Crystal & Symmetry & Theory & C_abs/V of a small sphere in water (400–700 nm) [μm²/μm³] & C_abs/V of a small sphere in water (700–1350 nm) [μm²/μm³] \\
\hline
orthorhombic Hf₂SZr & Cmcm & r2SCAN meta-GGA & 14 & 4.3 \\
Ca3Ga3Ge2 & Cmcm & r2SCAN meta-GGA & 13 & 5.6 \\
monoclinic AgGa₆Zn & C2/m & r2SCAN meta-GGA & 6.0 & 1.8 \\
orthorhombic GeMoPt₂Si₂ & Pmc2₁ & r2SCAN meta-GGA & 8.9 & 4.1 \\